Computed values

Task: estimate the RPBE on rescaled r²SCAN geometries result for the Ru_Al + N_i defect complex in Al (Fm-3m, no. 225) (supercell of 108 sites, pair distance 3.45 Å, 2 shared host neighbours, N with 4 neighbouring Al) (remark: not checked against measurements; takes r2SCAN's k-mesh correction, which is too large for this functional; may not be converged with the k-mesh).
Answer: binding energy (positive if they attract) 0.020 eV